## wurtzite ZnO, N incorporated on the O sublattice neighboring S incorporated on the O sublattice, charge +2, spin 1/2, about C1 symmetry, nucleus: Zn with 3 O at 1.92 to 1.95 Å and 1 S at 2.33 Å, 3.24 Å from the atom with the most spin
HSE06 results
quadrupole coupling eQVzz/h of ⁶⁷Zn: 27.1 MHz
field-gradient asymmetry η: 0.03
net spin on the atom (in its Voronoi cell): 0.006 electrons
net s spin on the atom (in its PAW sphere): -0.001 electrons
net d spin on the atom (in its PAW sphere): 0.005 electrons